Computed values

formula, space group, theory, remark, energy of formation [eV per atom]
AuCu2I3, P3m1, DFT (PBE), doubtful: it includes the strain energy of another functional's geometry, -0.1